Simulation summary

| Crystal | Space group | Functional | Shortest Zr nearest-neighbour distance [Å] | Longest Zr bond length in the first coordination shell [Å] |
|---|---|---|---|---|
| monoclinic hafnium zirconium nitride HfZr5N6 | C2/m | PBEsol | 2.270 | 2.299 |
| ZrTa2N3 | C2/m | PBE | 2.254 | 2.285 |
| monoclinic hafnium zirconium oxide HfZrO4 | P2_1/m | PBEsol | 2.070 | 2.078 |
| Co6HfZr2Si6 | C2/m | r²SCAN | 2.870 | 3.037 |